Calculated properties

Formula & Symmetry & Case & Method & Remark & Result & experiment \\
\hline
KGdCr2O6 & P4/mmm & -3% biaxial strain in the (001) plane & GGA-PBE & - & electronic density of states near the Fermi level (within about 0.2 eV) 0.622 states/eV per atom; spin polarization near EF 99.80 %; largest atomic spin magnetic moment 6.792 μB; total energy per atom referenced to zero strain 18.66 meV/atom; average in-plane stress (tensile positive) -8.099 GPa & - \\
Ge2Sc2Te5 & Cm & - & SevenNet-0 (machine-learned potential) & - & enthalpy of formation -0.70 eV per atom & - \\
La2LuTaO7 & Cmmm & - & MACE-MPA-0 (machine-learned potential) & - & lowest zone-centre optic mode frequency (negative when imaginary) -122.4 cm-1 & - \\
In3AlO6 & R3 & - & GGA-PBE & doubtful & reciprocal of the direction-averaged inverse hole effective mass 1.706 m₀ & - \\
L10 PtZn & P4/mmm & -1% biaxial strain in the (001) plane & GGA-PBE & - & electronic density of states near the Fermi level (within about 0.2 eV) 0.237 states/eV per atom; mean Fermi velocity ⟨vF⟩ 10.92 10⁵ m/s; total energy per atom referenced to zero strain 1.181 meV/atom; average in-plane stress (tensile positive) -1.715 GPa & - \\
ZrMoS4 & P-6m2 & - & GFN1-xTB (tight binding) & doubtful: it relaxed to a cell whose proportions differ from the given one's by over 8%; without LO-TO splitting & highest phonon wavenumber at q = 0 (without LO–TO splitting) 366 cm-1 & - \\
TaMoTe4 & P-6m2 & +2.4% biaxial strain in the (0001) plane, other dimensions held & r2SCAN+rVV10 & - & electronic density of states near the Fermi level (within about 0.2 eV) 0.493 states/eV per atom & - \\
bismuth telluride iodide & - & two-dimensional (2D) nanosheet, +2% biaxial strain in its plane & r²SCAN & - & total energy per atom referenced to zero strain 4.730 meV/atom; mean normal membrane stress (tension positive) 0.718 N/m & - \\
copper indium oxide & P4mm & - & PBE+D3(BJ) & - & electronic density of states near the Fermi level (within about 0.2 eV) 0.300 states/eV per atom; mean Fermi velocity ⟨vF⟩ 5.617 10⁵ m/s & - \\
Sr3Hf2NbO9 & P4/mmm & - & SCAN & - & calculated bandgap 0.00 eV & - \\
39R-carborundum & R3m & - & mBJ & - & calculated bandgap 2.80 eV & SiC (4H, P63mc): band gap 3.3 eV (indirect) \\
B3PAs2 & Imm2 & +0.8% biaxial strain in the (100) plane & r²SCAN & - & total energy per atom referenced to zero strain 2.023 meV/atom; average in-plane stress (tensile positive) 3.139 GPa & - \\